Simulation summary

Calculations on rhombohedral C2Zr3 (R3m) with PET-OMat-S (machine-learned potential) yield a G_Hill of 75.22 GPa, a Hill-averaged Young's modulus of 192.0 GPa, an elastic modulus C11 of 307.0 GPa, an elastic modulus C12 of 82.60 GPa, an elastic modulus C13 of 58.47 GPa and an elastic modulus C33 of 279.8 GPa.